First-principles data

compound	symmetry	functional	remark	E_form [eV atom⁻¹]
Pb2SnS2Te	P-3m1	GGA-PBEsol	-	-0.44
Au2CdGeS2Se2	C2, No. 5	GGA-PBEsol	-	-0.25
Zn2Pt2Si	P-3m1, No. 164	SevenNet-0 (machine-learned potential)	-	-0.57
ZrHf3	Pm-3m, No. 221	SOGGA	-	0.06
Al2SrSb2	R-3m, No. 166	OFR2	doubtful: it includes the strain energy of another functional's geometry	-0.52
Ag2Na4Br3Cl3	Amm2, No. 38	r2SCAN+D3(BJ)-ATM	doubtful: it includes the strain energy of another functional's geometry	-1.57
GaYSe3	P3m1, No. 156	MACE-MPA-0+D3(BJ) (machine-learned potential)	-	-1.21
Bi4Ga3InS4	P1, No. 1	r2SCAN+D3(BJ)	-	-0.46
GaInAsSb	R3m, No. 160	r2SCAN meta-GGA	-	-0.22
Al5Cd	P-1, No. 2	MACE-MPA-0 (machine-learned potential)	doubtful	0.08
Si5Se7	C2/m, No. 12	SOGGA11	-	-0.02
Cd2Cs2SPo2	C2/m, No. 12	mBEEF	doubtful: it includes the strain energy of another functional's geometry	-0.83